Computed values

With PBEsol, we obtain for GaIn3N2Sb2 (space group Pm, No. 6) an enthalpy of formation of 0.02 eV atom⁻¹.
With PBEsol+D3, we obtain for Hg6S2SeTe3 (space group P3m1, No. 156) (remark: doubtful: it includes the strain energy of another functional's geometry) an enthalpy of formation of -0.14 eV atom⁻¹.
With SevenNet-0 (machine-learned potential), we obtain for Hg3Se4Te2Zn3 (space group P3m1, No. 156) an enthalpy of formation of -0.39 eV atom⁻¹.
Calculations on Zr2TiGe6 (zirconium titanium germanide) (space group C222, No. 21) with PET-OMat-S (machine-learned potential) yield an enthalpy of formation of -0.48 eV atom⁻¹.